DFT results

According to r2SCAN+rVV10, Al5Sb3Te3 (space group Pmm2, orthorhombic) (T = 300 K) has a median speed (heat carriers along the best direction) of 1.5 km/s and a median lifetime (heat carriers along the best direction) of 29 ps.
According to r2SCAN+U+rVV10, MnHfBr6 (space group P-31c) (at 300 K) has a median speed (heat carriers along the best direction) of 1.1 km/s and a median lifetime (heat carriers along the best direction) of 8.9 ps.
According to r2SCAN+rVV10, A7 P (T = 600 K) has a median speed (heat carriers along the worst direction) of 2.3 km/s and a median lifetime (heat carriers along the worst direction) of 4.3 ps.
According to r2SCAN+rVV10, Rb2CuVS4 (space group Fddd, orthorhombic) (T = 300 K) has a median speed (heat carriers along the best direction) of 1.9 km/s and a median lifetime (heat carriers along the best direction) of 3.3 ps.
At the r2SCAN+U level, NaFe(SeO4)2 (space group C2/m, monoclinic) (T = 300 K) shows a median speed (heat carriers along the worst direction) of 1.2 km/s and a median lifetime (heat carriers along the worst direction) of 2.0 ps.
At the r2SCAN+rVV10 level, GeS2 (space group P42/nmc, tetragonal) (T = 300 K) shows a median speed (heat carriers along the best direction) of 3.5 km/s and a median lifetime (heat carriers along the best direction) of 13 ps.
According to r²SCAN, RbTlMgF4 (space group I4mm, tetragonal) (T = 300 K) has a median speed (heat carriers along the best direction) of 1.6 km/s and a median lifetime (heat carriers along the best direction) of 1.1 ps.
According to r2SCAN+rVV10, VP2S6 (space group P1, triclinic) (T = 300 K) has a median speed (heat carriers along the best direction) of 2.7 km/s and a median lifetime (heat carriers along the best direction) of 15 ps.
At the r2SCAN+rVV10 level, 3R-MoSeS (space group R3m, rhombohedral) (T = 600 K) shows a median speed (heat carriers along the worst direction) of 1.5 km/s and a median lifetime (heat carriers along the worst direction) of 55 ps.
At the r²SCAN level, LaB3O6 (space group C2/c) (at 300 K) shows a median speed (heat carriers along the best direction) of 3.1 km/s and a median lifetime (heat carriers along the best direction) of 2.7 ps.
At the r²SCAN level, ordered Cd0.25Zn0.75O (space group P3m1, trigonal) (T = 300 K) shows a median speed (heat carriers along the worst direction) of 2.1 km/s and a median lifetime (heat carriers along the worst direction) of 27 ps.
According to r²SCAN, RbCuO2 (space group Cmcm) (at 600 K) has a median speed (heat carriers along the best direction) of 4.1 km/s and a median lifetime (heat carriers along the best direction) of 0.57 ps.